Calculations on HfNi12Ga3 (space group P4/mmm) with r2SCAN yield a closest Ni–Ga contact distance of 2.49 Å, a smallest nickel–nickel separation d_min of 2.49 Å and a closest Hf–Ni contact distance of 2.54 Å.